## isolated slab with 16 metal-atom layers built from bulk ferroelectric Pca21 ZrO2 in the (101) orientation, bare slab, polar direction along c, face labels follow the polarization of the bulk-truncated structure
r²SCAN+rVV10 results
remark: not checked against measurements; the film left that phase as it relaxed, and what it became depends on the search
cation layer 13–14 spacing (numbering from the +P face): 1.758 Å
cation layer 14–15 spacing (numbering from the +P face): 2.053 Å
cation layer 15–16 spacing (numbering from the +P face): 1.499 Å